Crystal & Space group & Case & Method & Remark & Result \\
\hline
ScCoBN & P4/nmm & (100) surface, 6.6 Å film & DFT (PBEsol) & - & E_vac − EF 4.13 eV \\
Rb₂TeBr₄I₂ & I4/m, #87 & - & AM05 & - & harmonic mean of the directional hole effective masses 1.270 m₀ \\
ZnTa₂O₆ & P4₂/mnm, #136 & hafnium substitutional on tantalum (Hf_Ta), 1 in every 8 substituted & DFT (PBEsol) & - & energy of substitution 0.81 eV \\
YbPtGe & Pnma, #62 & - & r2SCAN meta-GGA & doubtful & electronic DOS in a window of about ±0.4 eV centered on the Fermi energy 3.710 states/eV per atom \\
ordered ScZr₀.₅Ti₁.₅MnP₂ & Cm, #8 & - & DFT (PBEsol) & - & electronic DOS in a window of about ±0.4 eV centered on the Fermi energy 0.650 states/eV per atom; electron spin polarization in an energy window around EF 11.78 %; largest local spin magnetic moment μ_spin 3.053 Bohr magnetons; energy relative to the composition-weighted average of Sc₂Zr₃Ti₃P₄ and Sc₂Ti₃Mn₃P₄ in their Pmm2 forms 8.079 meV atom⁻¹ \\
AlNbC₂ & R-3m, #166 & (11-20) slab, 9.3 Å thick & r2SCAN meta-GGA & - & electronic DOS in a window of about ±0.2 eV centered on the Fermi energy 0.217 states/eV per atom \\
HgZnS2 & - & (100) film, about 10 Å thick (on the ordered crystal's own axes), with Se for the outermost S & HSE06 hybrid DFT & - & calculated lowest direct bandgap 2.244 eV \\
Sn₂InSbTe₅ & P2₁, #4 & - & r2SCAN+rVV10 & - & electron band mass 0.35 m₀ \\
Ag₂CdSiSe₄ & I-42m, #121 & - & B3LYP & - & calculated largest eigenvalue gap in the neighborhood of the Fermi level 1.658 eV; calculated energy separation between the highest filled and lowest empty states 1.658 eV \\
Ta₈Pt & Fmmm, #69 & tungsten substitutional on tantalum (W_Ta) (next to 8 Ta), 1 in every 32 substituted & r2SCAN meta-GGA & - & electronic DOS in a window of about ±0.4 eV centered on the Fermi energy 0.818 states/eV per atom \\
ZrSn₄S₂Se₈ & P3m1, #156 & neutral selenium vacancy defect (Vac_Se) (site 5 of 8), cell size N_atoms = 45 & HSEsol+SOC & - & calculated largest eigenvalue gap in the neighborhood of the Fermi level 0.796 eV; calculated energy separation between the highest filled and lowest empty states 0.796 eV \\
Sr3AsBi & Pmmn & - & sX-LDA & - & calculated lowest direct bandgap 0.925 eV \\
Rh₃Sn & P6₃/mmc, #194 & (10-10) slab, 4.8 Å thick & HSE06 hybrid DFT & doubtful: it includes the strain energy of another functional's geometry & surface energy γ 1.60 J/m^2 \\
Na₃Ba₃AsSb₂ & P-62m, #189 & - & r2SCAN meta-GGA & - & electron band mass 0.27 m₀ \\
MgHfTiAg & Cmm2, #35 & - & TM & - & electronic DOS in a window of about ±0.4 eV centered on the Fermi energy 0.653 states/eV per atom \\
MgCu₃Ga₂ & P6₃/mmc, #194 & - & HSE06 hybrid DFT & doubtful: it includes the strain energy of another functional's geometry & E_form -0.14 eV atom⁻¹ \\